{"compound": "trigonal Zn2Cd4S3Se3", "space_group": "No. 156", "system": "As_{S} center (next to 1 Cd and 3 Zn), 1 out of 9", "method": "PBE+D4", "remark": "doubtful: the moment doesn't fit the electron count, so bands are partly filled on this k-mesh", "net magnetic moment of the simulation cell (spin only) [μ_B]": 0.556, "largest on-site spin moment [μ_B]": 0.284}
{"compound": "tetragonal NiKPS4", "space_group": "No. 136", "system": "Ba_{K} center, 1 out of 4", "method": "r2SCAN meta-GGA", "calculated width of the largest electronic gap close to E_F [eV]": 0.301, "calculated energy of the lowest unoccupied state relative to the highest occupied state [eV]": 0.000}
{"compound": "trigonal SnGe2S3Se3", "space_group": "No. 157", "system": "two-dimensional crystal, 2-layer-thick film", "method": "PBE+D3(BJ)", "remark": "doubtful", "electron affinity (EA) [eV]": 5.3}
{"compound": "SiGe", "space_group": "Amm2", "system": "(010) surface, 9.9 Å film, hydrogen-capped", "method": "DFT (PBE)", "film thickness t between the outermost non-hydrogen atom centers [angstrom]": 7.945, "shortest distance between non-H atoms [angstrom]": 2.364}
{"compound": "monoclinic BiIn2Au3(0 1 0) surface", "space_group": "No. 12", "system": "10.8 Å thin film", "method": "DFT (PBE)", "surface energy γ [J m⁻²]": 0.2}
{"compound": "Ga3P2As", "space_group": "Cmc21", "system": "(110) surface, 3.8 Å film", "method": "DFT (PBEsol)", "⟨d_NN⟩ [angstrom]": 2.308, "height difference between the highest and lowest nuclei in the film [angstrom]": 3.006, "shortest interatomic distance d_min [angstrom]": 2.286}
{"compound": "IrNiGe2", "space_group": "Pmn21", "method": "DFT (PBE)", "electronic density of states near the Fermi level (within about 0.2 eV) [states/eV per atom]": 0.195}
{"compound": "tetragonal CdCl2", "space_group": "No. 115", "system": "two-dimensional crystal, 3-layer-thick film", "method": "r²SCAN+D3(BJ)", "remark": "doubtful: the cell may not be fully relaxed", "out-of-plane distance between the outermost atoms [angstrom]": 13.55, "average layer-to-layer distance [angstrom]": 5.306}